Calculated properties

Crystal & Case & Functional & Remark & Result \\
\hline
gaseous Ag(O2CH) & name: (formato)silver & G0W0@ωB97X-D3(BJ)//ωB97X-D3(BJ) & not checked against measurements & negative of the energy of occupied level 7 relative to vacuum, counted from the highest, degenerate levels grouped 15.2 eV; negative of the energy of occupied level 8 relative to vacuum, counted from the highest, degenerate levels grouped 15.9 eV; negative of the energy of occupied level 9 relative to vacuum, counted from the highest, degenerate levels grouped 19.1 eV; negative of the energy of occupied level 10 relative to vacuum, counted from the highest, degenerate levels grouped 29.4 eV; negative of the energy of occupied level 11 relative to vacuum, counted from the highest, degenerate levels grouped 32.2 eV \\
gaseous Pd(OH)(dmap) & name: (1-dimethylamino-2-propoxo)(hydroxo)palladium & G0W0@ωB97X-D3(BJ)//ωB97X-D3(BJ) & not checked against measurements & negative of the energy of occupied level 7 relative to vacuum, counted from the highest, degenerate levels grouped 11.6 eV; negative of the energy of occupied level 8 relative to vacuum, counted from the highest, degenerate levels grouped 12.4 eV; negative of the energy of occupied level 9 relative to vacuum, counted from the highest, degenerate levels grouped 13.0 eV; negative of the energy of occupied level 10 relative to vacuum, counted from the highest, degenerate levels grouped 13.7 eV; negative of the energy of occupied level 11 relative to vacuum, counted from the highest, degenerate levels grouped 14.1 eV; negative of the energy of occupied level 12 relative to vacuum, counted from the highest, degenerate levels grouped 14.4 eV \\
gaseous TaF5(NMe3) & name: pentafluoro(trimethylamine)tantalum & G0W0@ωB97X-D3(BJ)//ωB97X-D3(BJ) & not checked against measurements & negative of the energy of occupied level 7 relative to vacuum, counted from the highest, degenerate levels grouped 14.6 eV; negative of the energy of occupied level 8 relative to vacuum, counted from the highest, degenerate levels grouped 15.0 eV; negative of the energy of occupied level 9 relative to vacuum, counted from the highest, degenerate levels grouped 15.0 eV; negative of the energy of occupied level 10 relative to vacuum, counted from the highest, degenerate levels grouped 15.3 eV; negative of the energy of occupied level 11 relative to vacuum, counted from the highest, degenerate levels grouped 15.5 eV; negative of the energy of occupied level 12 relative to vacuum, counted from the highest, degenerate levels grouped 16.2 eV \\
gaseous V(NCO)4 & name: tetrakis(isocyanato)vanadium & G0W0@ωB97X-D3(BJ)//ωB97X-D3(BJ) & not checked against measurements & negative of the energy of occupied level 7 relative to vacuum, counted from the highest, degenerate levels grouped 16.3 eV; negative of the energy of occupied level 8 relative to vacuum, counted from the highest, degenerate levels grouped 16.4 eV; negative of the energy of occupied level 9 relative to vacuum, counted from the highest, degenerate levels grouped 16.9 eV; negative of the energy of occupied level 10 relative to vacuum, counted from the highest, degenerate levels grouped 17.3 eV; negative of the energy of occupied level 11 relative to vacuum, counted from the highest, degenerate levels grouped 18.1 eV; negative of the energy of occupied level 12 relative to vacuum, counted from the highest, degenerate levels grouped 18.5 eV \\
gaseous MoBr3 & name: molybdenum tribromide & G0W0@ωB97X-D3(BJ)//ωB97X-D3(BJ) & not checked against measurements & negative of the energy of occupied level 7 relative to vacuum, counted from the highest, degenerate levels grouped 12.6 eV; negative of the energy of occupied level 8 relative to vacuum, counted from the highest, degenerate levels grouped 12.9 eV; negative of the energy of occupied level 9 relative to vacuum, counted from the highest, degenerate levels grouped 13.0 eV; negative of the energy of occupied level 10 relative to vacuum, counted from the highest, degenerate levels grouped 13.2 eV; negative of the energy of occupied level 11 relative to vacuum, counted from the highest, degenerate levels grouped 24.2 eV \\
gaseous P(vinyl)3 & name: trivinylphosphine & G0W0@ωB97X-D3(BJ)//ωB97X-D3(BJ) & - & negative of the energy of occupied level 7 relative to vacuum, counted from the highest, degenerate levels grouped 13.9 eV; negative of the energy of occupied level 8 relative to vacuum, counted from the highest, degenerate levels grouped 14.1 eV; negative of the energy of occupied level 9 relative to vacuum, counted from the highest, degenerate levels grouped 14.4 eV; negative of the energy of occupied level 10 relative to vacuum, counted from the highest, degenerate levels grouped 15.4 eV; negative of the energy of occupied level 11 relative to vacuum, counted from the highest, degenerate levels grouped 16.0 eV; negative of the energy of occupied level 12 relative to vacuum, counted from the highest, degenerate levels grouped 17.4 eV \\
gaseous CuFCl & name: chlorofluorocopper & G0W0@ωB97X-D3(BJ)//ωB97X-D3(BJ) & not checked against measurements & negative of the energy of occupied level 7 relative to vacuum, counted from the highest, degenerate levels grouped 15.8 eV; negative of the energy of occupied level 8 relative to vacuum, counted from the highest, degenerate levels grouped 16.1 eV; negative of the energy of occupied level 9 relative to vacuum, counted from the highest, degenerate levels grouped 16.7 eV; negative of the energy of occupied level 10 relative to vacuum, counted from the highest, degenerate levels grouped 17.1 eV; negative of the energy of occupied level 11 relative to vacuum, counted from the highest, degenerate levels grouped 18.0 eV; negative of the energy of occupied level 12 relative to vacuum, counted from the highest, degenerate levels grouped 24.9 eV \\
gaseous LaCp2Br & name: bromobis(cyclopentadienyl)lanthanum & G0W0@ωB97X-D3(BJ)//ωB97X-D3(BJ) & not checked against measurements & negative of the energy of occupied level 7 relative to vacuum, counted from the highest, degenerate levels grouped 12.6 eV; negative of the energy of occupied level 8 relative to vacuum, counted from the highest, degenerate levels grouped 13.2 eV; negative of the energy of occupied level 9 relative to vacuum, counted from the highest, degenerate levels grouped 13.4 eV; negative of the energy of occupied level 10 relative to vacuum, counted from the highest, degenerate levels grouped 13.8 eV; negative of the energy of occupied level 11 relative to vacuum, counted from the highest, degenerate levels grouped 17.6 eV; negative of the energy of occupied level 12 relative to vacuum, counted from the highest, degenerate levels grouped 18.1 eV \\